DFT results

Within SOGGA11, orthorhombic MoPd2Ir intermetallic (Cmcm) is found to have a N(E) within ~0.4 eV of EF of 0.857 states/eV per atom, a polycrystalline shear modulus in the Voigt-Reuss-Hill approximation of 80.68 GPa, a Young's modulus E in the Hill approximation of 217.0 GPa, a max. Γ phonon freq. (computed cell) of 216.5 1/cm, a formation energy referenced to the P63/mmc phases of MoIr3 and MoPd3 of 45.89 meV/atom and an isotropic Poisson ratio (VRH) of 0.345.

hexagonal vanadium gallium carbide V3GaC2 (P63/mmc) was studied in PBEsol, where its N(E) within ~0.4 eV of EF equals 0.525 states/eV per atom, its polycrystalline shear modulus in the Voigt-Reuss-Hill approximation equals 156.0 GPa, its Young's modulus E in the Hill approximation equals 378.3 GPa, its second-order elastic constant C11 equals 425.4 GPa, its second-order elastic constant C12 equals 99.16 GPa and its second-order elastic constant C13 equals 136.1 GPa.